Formula  Space group  Method  Result
Sn4Ge6S2Te7Se  Pm  PBEsol  average distance between Se and its 3 nearest neighbours 2.716 Å; average distance between Te and its 3 nearest neighbours 2.891 Å
Zr4AsSe2S3  C2/m  r2SCAN  average distance between Se and its 3 nearest neighbours 2.688 Å; average distance between S and its 3 nearest neighbours 2.601 Å
Ge6Se5S  Imm2  r2SCAN+rVV10  average distance between Se and its 3 nearest neighbours 2.599 Å
K2SeSO8  P1  r2SCAN  average distance between Se and its 3 nearest neighbours 1.623 Å
Lu3In3Te5Se  Cm  HSE06  average distance between Se and its 3 nearest neighbours 2.794 Å; average distance between Te and its 3 nearest neighbours 3.052 Å
Ta4SeS7  Pm  r2SCAN+D3(BJ)  average distance between Se and its 3 nearest neighbours 2.600 Å; average distance between S and its 3 nearest neighbours 2.464 Å
Ag2Sb2SeS5  Cm  r2SCAN  average distance between Se and its 3 nearest neighbours 2.494 Å; average distance between S and its 3 nearest neighbours 2.596 Å
K2Rh2SeS3  Cm  HSE06  average distance between Se and its 3 nearest neighbours 2.482 Å; average distance between S and its 3 nearest neighbours 2.413 Å
Bi2SeSCl2  Pmc21  r2SCAN+D3(BJ)  average distance between Se and its 3 nearest neighbours 2.788 Å
WMo2SSe5  Cm  r2SCAN+rVV10  average distance between Se and its 3 nearest neighbours 2.530 Å
Ga8Te5SeS2  Pm  r2SCAN+D3(BJ)  average distance between Se and its 3 nearest neighbours 2.481 Å; average distance between S and its 3 nearest neighbours 2.393 Å
Sn3Ge3SeS3Te2  Cm  PBEsol  average distance between Se and its 3 nearest neighbours 2.679 Å; average distance between S and its 3 nearest neighbours 2.716 Å